DFT results

Task: estimate the r2SCAN with HSE06 band edges result for the LaS/SiGe(110) contact (remark: this method failed its lab check).
Answer: φBn 0.93 eV and φBp 0.10 eV

Task: estimate the HSE06 hybrid DFT result for H_i at the PtSi(001)/Si(001) interface (0.84 × 10¹⁴ atoms per square centimeter) (remark: another sort of site lies lower; an idealized interface; the same calculation in r2SCAN failed its lab check).
Answer: n-type Schottky barrier ΦBn 0.94 eV and SBH for holes 0.21 eV

Q: What does r2SCAN meta-GGA give for TiRh3 on 3C-SiC(001)?
A: The areal energy density of the interface is 1.49 J/m².

Task: estimate the r2SCAN+rVV10 with HSE06 band edges result for P42/mnm GeO2(100) on P4/nmm BaHBr(001).
Answer: valence-band edge of the film above that of the substrate -2.26 eV and conduction-band edge of the film above that of the substrate -2.59 eV

Q: What does r2SCAN with HSE06 band edges give for largely disordered BaLa/a-ZrO2 (remark: a learned potential made the glass; doubtful)?
A: The φBp is 4.388 eV.

Task: estimate the r2SCAN meta-GGA result for a-Sr0.6Ti0.4O1.02N0.25 deposited on 4H-SiC (remark: a learned potential made the glass).
Answer: mass density of the insulator 3.939 g cm⁻³ and ε_inf (insulator) 3.736

Q: What does r2SCAN+rVV10 give for hexagonal MoS2(0001) covered by hexagonal TaB2(0001)?
A: The closest atomic contact across the interface is 2.48 Å and the dipole potential step across the interface is -0.16 eV.

Q: What does r2SCAN with HSE06 band edges give for the LaZn5/ZnO(0001) contact (remark: this method failed its lab check)?
A: The φBn is -0.55 eV and the φBp is 3.05 eV.

Q: What does r2SCAN+rVV10 with HSE06 band edges give for P4mm BaTiO3(110) on R-3m Ge4As2Te7(0001)?
A: The valence-band edge of the film above that of the substrate is -2.48 eV and the conduction-band edge of the film above that of the substrate is 0.64 eV.

Q: What does r2SCAN+rVV10 with HSE06 band edges give for orthorhombic LaInO3(001) with a rock-salt ThP(100) overlayer (remark: this method failed a lab check: a barrier's change between two metals on one substrate)?
A: The φBn is 0.88 eV and the φBp is 3.47 eV.

Task: estimate the r2SCAN+rVV10 result for tetragonal HfO2(001) covered by trigonal Ti6O(0001) (remark: this method failed a lab check: work of separation).
Answer: work of separation 3.22 J/m²

Task: estimate the r2SCAN+rVV10 result for rhombohedral GeTe(11-20) covered by orthorhombic Si2CN4(100).
Answer: work of separation 0.63 J/m², closest atomic contact across the interface 1.91 Å and dipole potential step across the interface 0.96 eV

Task: estimate the r2SCAN+rVV10 with HSE06 band edges result for Pt3Sn(111) on Al2O3(100) (β-gallia structure).
Answer: φBn 3.56 eV

Task: estimate the r2SCAN meta-GGA result for Ta3In on amorphous Al2O3 (remark: a learned potential made the glass).
Answer: work function of the separated electrode 4.160 eV and unrelaxed Wad 1.075 J/m²

Task: estimate the r2SCAN meta-GGA result for P in place of Si at the interface of TiC(111) on 4H-SiC(000-1) (3.05×10¹⁴ per cm²) (remark: a nearly equal site gives another shift; the reference site may not be converged; an idealized interface; this method failed its lab check on Si and Ge).
Answer: E_seg (bulk 4H-SiC → interface) -0.24 eV

Q: What does r2SCAN+rVV10 give for P4/mmm NbIr(100) on P21/c La2Si2O7(011)?
A: The closest atomic contact across the interface is 2.09 Å and the dipole potential step across the interface is 3.43 eV.